Simulation summary

With PBEsol ΔSCF on r2SCAN geometries, we obtain for an O atom (bonded to 1 Al at 1.82 Å and 3 W at 2.19 to 2.28 Å; 1.5 Å outside the electrode's outer plane) in a stack of amorphous Al2O3 sandwiched between two W(110) electrodes (remark: atoms' shifts narrowly missed their lab check; one small model of the interface; the stack has a lower, rebuilt form; the shift's zero is unsure by a few tenths of an eV) an O 1s binding energy shift relative to the average in amorphous Al2O3 at 3 to 5.5 Å from the metal of -0.40 eV, an initial-state contribution to the O 1s core-level shift relative to the mean line in the amorphous Al2O3 at 3 to 5.5 Å from the metal of 1.08 eV and a final-state part of the O 1s CLS (vs. a-Al2O3 mean, 3–5.5 Å from the metal) of -1.48 eV.
With CCSD(T)//ωB97X-D3(BJ), we obtain for gaseous CoClBr2 (name: dibromochlorocobalt) (remark: not checked against measurements) a vertical ionization potential of 10.62 eV, an adiabatic ionization energy (rearranged cation) of 9.95 eV and an EA (adiabatic) of 4.41 eV.
With r2SCAN+rVV10 with PBEsol's Born charges and ε∞, we obtain for perovskite CaTiO3 with 2 interstitial H and 1 Ca vacancy in 8 formula units (lowest arrangement found, stress-free, space group P1, pseudocubic axes a ≤ b ≤ c, single domain at 0 K and fixed strain) (remark: this method missed its lab check; the cell is polar, so this may be a frozen ferroelectric's response; r2SCAN+rVV10 overestimates undoped CaTiO3's permittivity) a mean static dielectric constant ε_0 of 86.5, a zero-frequency relative permittivity along a of 138, a static dielectric tensor component ε_bb of 82.5 and a static relative permittivity along the c axis of 39.0.
Calculations on the gas-phase dissociative electron attachment e⁻ + TiCl3(OiPr) → TiCl3 + OiPr⁻ with r2SCAN-D4//ωB97X-D3(BJ) (remark: not checked against measurements) yield a thermochemical threshold E_th(0 K) of 2.62 eV.
Calculations on F⁻ attack on a Si(OH)3-OSi(OH)3 cluster representing SiO2 with Si–O bond rupture in aqueous medium (2 further explicit waters, etchant at 1 mol/L, associative path) with ωB97M-V/SMD//B3LYP-D4 (remark: this method missed its lab check) yield a relative Gibbs energy of the pre-reactive complex (25 °C, separated reactants as zero) of -20.3 kJ/mol, a relative Gibbs energy of TS1 (Si-F formation, 25 °C, separated reactants taken as zero) of 12.2 kJ/mol, a Gibbs energy of the addition intermediate at 25 °C measured from the isolated reactants of -6.8 kJ/mol, a ΔG(isolated reactants → transition state 2) for cleavage of the Si–O bond at 25 °C of 35.2 kJ/mol and a relative Gibbs energy of the post-reaction complex (25 °C, separated reactants as zero) of 11.4 kJ/mol.
With transition-state theory on optB88-vdW//r2SCAN+rVV10, we obtain for tetrakis(dimethylamido)hafnium adsorbed on a full inhibitor layer of (dimethylamino)trimethylsilane (bound by SiMe3(NMe2) + H* → SiC3H9* + C2H7N; 2.5 per nm²) on Ru(0001) surface covered by disordered RuO2 with 3.8 OH/nm² (Ru native-oxide model) (1.57 nm² cell) (remark: not checked against measurements; its electronic state is in doubt; one patch of a glass that a learned potential made; with estimated vibrations) a log10 of the rate constant for non-dissociative desorption in s⁻¹ at 150 °C of 9.5, a log10 of the rate constant for non-dissociative desorption in s⁻¹ at 250 °C of 11.3 and a log10 of the rate constant for non-dissociative desorption in s⁻¹ at 350 °C of 12.6.
Calculations on gaseous RuCl4 with r2SCAN-D4//ωB97X-D3(BJ) (remark: a ground state's spin is unsure) yield an energy of the quintet relative to the singlet of -11.8 kJ/mol and a triplet energy relative to the singlet state of 18.0 kJ/mol.
Calculations on the head-to-tail 90° domain boundary parallel to (011) in orthorhombic Hf0.5Zr0.5O2 (space group Pca21) (a twin that exchanges b and c, by the operation (-a,c,b), cations ordered in planes that alternate along a) with r²SCAN (remark: not checked against measurements) yield an E_DW of 546.9 mJ/m², a barrier for the whole wall to move one step, with oxygen staying in its cation tetrahedron of 136.0 mJ/m² and a polarisation change across the wall, with oxygen remaining in its cation tetrahedron of 73.6 μC cm⁻².
Calculations on bis(acetylacetonato)dioxomolybdenum adsorbed on bare W(110) surface (1.48 nm² cell, gas at 10 Pa) with transition-state theory on r2SCAN+rVV10 (remark: the adsorbed molecule has a nearly broken bond) yield a log10 of the equilibrium site occupancy (fraction of sites) by the intact molecule at 250 °C, neglecting reactions of 0.0.
Calculations on an O atom (bonded to 1 Ga and 2 Zn at 1.80 to 1.89 Å) in amorphous In-Ga-Zn-O (In:Ga:Zn = 3:1:2) (defect-free, quenched sample 6) with r²SCAN (remark: such values missed their lab check; a learned potential made the glass) yield a ¹⁷O quadrupolar coupling constant C_Q of 4.77 MHz and a quadrupolar asymmetry of 0.07.
Calculations on one Re atom on free-standing graphene with a six-atom hole (one ring) whose 6 rim atoms are replaced by O with rev-vdW-DF2 on r2SCAN+rVV10 geometries (remark: the same calculation in r2SCAN+rVV10 missed its lab check) yield an energy relative to an adatom on the pristine sheet at the transition state for passing through of 0.35 eV.
With HSE06 (partly with r2SCAN force constants) + T-matrix and Boltzmann transport, we obtain for As on Al's site in wurtzite AlN (space group P63mc) (charge +2, no free-carrier scattering, averaged over directions) (remark: the same calculation in r2SCAN missed its lab check on dopants that give free carriers; the defect's scattering is probably a little low) a κ_L at 300 K with 1 × 10¹⁷ defects/cm³ of 340 W/(m K), a k_L (300 K, defect conc. 1e18 cm⁻³) of 336 W/(m K), a lattice thermal conductivity (LTC) with 1 × 10^19 defects/cm^3 at T = 300 K of 302 W/(m K), a lattice heat conductivity for 1 × 10²⁰ defects per cubic centimetre at 300 K of 180 W/(m K) and a κ_lat(300 K) at a defect concentration of 1×10²¹ cm⁻³ of 64.6 W/(m K).
Calculations on the gas-phase dissociative ionization e⁻ + AsCl2(SMe) → AsCl2⁺ + SMe + 2 e⁻ with PBE0-D3(BJ)//ωB97X-D3(BJ) (remark: not checked against measurements) yield a thermochemical threshold E_th(0 K) of 11.14 eV.
Calculations on a silicon self-interstitial in 3C-SiC (space group F-43m, No. 216) (3C polytype, charge +1, spin 1/2, about Cs symmetry, nucleus: C with 4 Si at 1.75 to 1.93 Å, 1.75 Å from the atom with the most spin) with HSE06 (remark: this charge is never the stable one; the state is in doubt) yield a ¹³C isotropic hyperfine parameter a_iso of 15.1 MHz, an axial component b of the carbon-13 hyperfine tensor (A∥ = a + 2b) of 2.82 MHz, a local spin population from Voronoi analysis of 0.026 electrons, an integrated s spin density inside the atomic PAW sphere of 0.002 electrons and a p-projected spin magnetization within the atom's PAW sphere of 0.010 electrons.
With rev-vdW-DF2//r2SCAN+rVV10, we obtain for TiCl4 adsorbed on a full inhibitor layer of acetic acid (bound by AcOH → C2H3O2* + ½ H2; 5.6 per nm²) on pristine (100) surface of TiN (1.78 nm² cell) (remark: not checked against measurements; the adsorbed precursor is ionized, so this holds only at about one per cell) an energy of molecular adsorption, with negative values meaning bound of -0.58 eV.
Calculations on the reaction Ni(CH3)2* → Ni vacancy + Ni(CH3)2(g) at a top Ni atom (originally bonded to 5 F) on NiF2(110) (1.20 nm² cell) with HSE06-D3(BJ)//r2SCAN+rVV10 (remark: not checked against measurements; another spin state is close in energy; includes a rearrangement of the surface) yield an energy cost of releasing the etch product from the surface into the gas phase of 2.54 eV.